First-principles data

At the r2SCAN level, BaCu3 (Pmmn, no. 59) shows a bare plasma frequency ωpl of 4.01 eV, an rms band velocity at the Fermi level of 5.68 ×10⁵ m/s, a product of resistivity and mean free path of 19.4 ×10⁻¹⁶ Ω m², a plasma frequency along the direction where it is lowest of 2.13 eV, a largest principal plasma frequency of 4.93 eV and a ρ × λ (best axis) of 14.0 ×10⁻¹⁶ Ω m².
According to r2SCAN, FeGa2Ta3Zr3 (P-62m, no. 189) has a bare plasma frequency ωpl of 4.02 eV, an rms band velocity at the Fermi level of 4.11 ×10⁵ m/s, a product of resistivity and mean free path of 13.0 ×10⁻¹⁶ Ω m², a plasma frequency along the direction where it is lowest of 2.13 eV, a largest principal plasma frequency of 6.28 eV and a ρ × λ (best axis) of 5.60 ×10⁻¹⁶ Ω m².
According to r2SCAN, B2 ScCd (Pm-3m) has a bare plasma frequency ωpl of 4.41 eV, an rms band velocity at the Fermi level of 4.51 ×10⁵ m/s and a product of resistivity and mean free path of 11.8 ×10⁻¹⁶ Ω m².
At the r2SCAN level, Ba2NiPd3Sn4 (P-4m2, no. 115) shows a bare plasma frequency ωpl of 4.20 eV, an rms band velocity at the Fermi level of 5.39 ×10⁵ m/s, a product of resistivity and mean free path of 16.0 ×10⁻¹⁶ Ω m², a plasma frequency along the direction where it is lowest of 2.82 eV, a largest principal plasma frequency of 4.74 eV and a ρ × λ (best axis) of 12.3 ×10⁻¹⁶ Ω m².
At the r2SCAN level, Pd3Te2 (R32, no. 155) shows a bare plasma frequency ωpl of 3.69 eV, an rms band velocity at the Fermi level of 5.78 ×10⁵ m/s, a product of resistivity and mean free path of 22.4 ×10⁻¹⁶ Ω m², a plasma frequency along the direction where it is lowest of 3.63 eV, a largest principal plasma frequency of 3.80 eV and a ρ × λ (best axis) of 21.8 ×10⁻¹⁶ Ω m².
According to r2SCAN, CuGa2LaMg (I-4m2, no. 119) has a bare plasma frequency ωpl of 5.08 eV, an rms band velocity at the Fermi level of 6.98 ×10⁵ m/s, a product of resistivity and mean free path of 14.3 ×10⁻¹⁶ Ω m², a plasma frequency along the direction where it is lowest of 4.71 eV, a largest principal plasma frequency of 5.74 eV and a ρ × λ (best axis) of 11.6 ×10⁻¹⁶ Ω m².
At the r2SCAN level, LaPd6Si6 (Ibam, no. 72) shows a bare plasma frequency ωpl of 2.84 eV, an rms band velocity at the Fermi level of 4.36 ×10⁵ m/s, a product of resistivity and mean free path of 28.8 ×10⁻¹⁶ Ω m², a plasma frequency along the direction where it is lowest of 2.33 eV, a largest principal plasma frequency of 3.15 eV and a ρ × λ (best axis) of 24.3 ×10⁻¹⁶ Ω m².
According to r2SCAN, Ti3ZnAl2 (P4/mmm) has a bare plasma frequency ωpl of 4.11 eV, an rms band velocity at the Fermi level of 4.61 ×10⁵ m/s, a product of resistivity and mean free path of 14.2 ×10⁻¹⁶ Ω m², a plasma frequency along the direction where it is lowest of 3.20 eV, a largest principal plasma frequency of 4.49 eV and a ρ × λ (best axis) of 11.9 ×10⁻¹⁶ Ω m².
At the r2SCAN level, FeRh12B6 (Im-3) shows a bare plasma frequency ωpl of 3.05 eV, an rms band velocity at the Fermi level of 3.02 ×10⁵ m/s, a product of resistivity and mean free path of 17.8 ×10⁻¹⁶ Ω m² and a charge-current spin polarization Pj of 23 %.
According to r2SCAN, Hf5Ir3 (P6_3/mcm, no. 193) has a bare plasma frequency ωpl of 2.29 eV, an rms band velocity at the Fermi level of 2.11 ×10⁵ m/s, a product of resistivity and mean free path of 22.5 ×10⁻¹⁶ Ω m², a plasma frequency along the direction where it is lowest of 1.85 eV, a largest principal plasma frequency of 2.97 eV and a ρ × λ (best axis) of 15.3 ×10⁻¹⁶ Ω m².
According to r2SCAN, AgIn3 (R-3m, no. 166) has a bare plasma frequency ωpl of 7.85 eV, an rms band velocity at the Fermi level of 12.3 ×10⁵ m/s, a product of resistivity and mean free path of 10.3 ×10⁻¹⁶ Ω m², a plasma frequency along the direction where it is lowest of 6.13 eV, a largest principal plasma frequency of 8.58 eV and a ρ × λ (best axis) of 8.82 ×10⁻¹⁶ Ω m².
At the r2SCAN level, MnNb4Ru5 (C2/m, no. 12) shows a bare plasma frequency ωpl of 3.28 eV, an rms band velocity at the Fermi level of 3.02 ×10⁵ m/s, a product of resistivity and mean free path of 15.1 ×10⁻¹⁶ Ω m², a plasma frequency along the direction where it is lowest of 2.95 eV, a largest principal plasma frequency of 3.77 eV and a ρ × λ (best axis) of 11.7 ×10⁻¹⁶ Ω m².
At the r2SCAN level, GeRh6Ti5 (P2/m, no. 10) shows a bare plasma frequency ωpl of 1.78 eV, an rms band velocity at the Fermi level of 2.25 ×10⁵ m/s, a product of resistivity and mean free path of 39.5 ×10⁻¹⁶ Ω m², a plasma frequency along the direction where it is lowest of 1.44 eV, a largest principal plasma frequency of 2.02 eV and a ρ × λ (best axis) of 33.6 ×10⁻¹⁶ Ω m².
At the r2SCAN level, Ir5TaZr6 (Cmmm, no. 65) shows a bare plasma frequency ωpl of 4.18 eV, an rms band velocity at the Fermi level of 4.89 ×10⁵ m/s, a product of resistivity and mean free path of 14.3 ×10⁻¹⁶ Ω m², a plasma frequency along the direction where it is lowest of 3.87 eV, a largest principal plasma frequency of 4.74 eV and a ρ × λ (best axis) of 11.6 ×10⁻¹⁶ Ω m².
At the r2SCAN level, Ru5W (Amm2, no. 38) shows a bare plasma frequency ωpl of 6.20 eV, an rms band velocity at the Fermi level of 4.87 ×10⁵ m/s, a product of resistivity and mean free path of 6.79 ×10⁻¹⁶ Ω m², a plasma frequency along the direction where it is lowest of 4.98 eV, a largest principal plasma frequency of 7.14 eV and a ρ × λ (best axis) of 5.11 ×10⁻¹⁶ Ω m².
According to r2SCAN, AlZr6N4 (Cmcm) has a bare plasma frequency ωpl of 3.01 eV, an rms band velocity at the Fermi level of 3.67 ×10⁵ m/s, a product of resistivity and mean free path of 21.8 ×10⁻¹⁶ Ω m², a plasma frequency along the direction where it is lowest of 2.25 eV, a largest principal plasma frequency of 3.89 eV and a ρ × λ (best axis) of 13.6 ×10⁻¹⁶ Ω m².